DFT results

r2SCAN meta-GGA predicts that the 99Ru Mössbauer spectrum of Hf4RuZn3 (P4/mmm) has an isomeric shift of ruthenium referred to Ru metal of -0.02 mm/s, an e²qQ for Ru of -0.26 mm/s, a ruthenium electric field gradient (Vzz) of -3.32 ×10²¹ V/m² and a Ru-site field-gradient asymmetry parameter of 0.00.
r2SCAN+rVV10 predicts that NaSrGaP2 (C2/m) has an electron effective mass mn* (density of states) of 0.19 m_e, a conduction-band effective DOS at 300 K of 2e+18 cm^-3, an energy difference between the first and second conduction bands of 0.42 eV, a hole effective mass of 0.52 m_e, a hole density-of-states effective mass of 1.7 m_e and a valence band effective density of states Nv at 300 K of 5.6e+19 cm^-3.
r2SCAN meta-GGA gives SrRh6SiBi3 (P-6m2) a density of states at the Fermi energy including spin-orbit interaction of 0.37 per eV per atom.
GW (G0W0@r2SCAN) predicts that In2AlAs3 (I-4m2) has a computed Eg of 1.22 eV.
r2SCAN meta-GGA predicts that W2NiPt8 (C2/m) has a rigidity modulus of 98.9 GPa, a Young's modulus of elasticity of 264 GPa, a Poisson's ratio of 0.33, a ρ_calc of 20 g/cc, a bulk modulus (K) of 264 GPa and a universal anisotropy factor AU of 0.48.
r2SCAN meta-GGA predicts that Sr2Au3Zn4Sn (P-4m2) has a λ at the reflectance dip of 700 nm and a reflectance R(λ_dip) of 63 %.
r2SCAN meta-GGA gives ScAgGa (P-6m2) a net spin moment of 0.09 Bohr magnetons per atom.
r2SCAN meta-GGA gives Y3C2Sb (P63/mmc) a minimum yttrium–carbon bond distance d_min of 2.42 Å and a minimum yttrium–antimony bond distance d_min of 3.34 Å.